First-principles data

formula & theory & energy relative to the starting structure [eV] \\
\hline
Si: the Si(001) surface with 2 Cl and 1 Si added, structure 73f537 & PBEsol & 0.05 \\